Calculated properties

Compound & Space group & System & Functional & Remark & Harmonic cobalt–silicon stretch constant for the 4 closest silicon atoms [eV/Å²] \\
\hline
diamond cubic Si & Fd-3m & Co on Si's site, charge +1 & PBEsol & from a small supercell, whose images affect the defect strongly; sensitive to a small gap between the defect's levels & 7.5 \\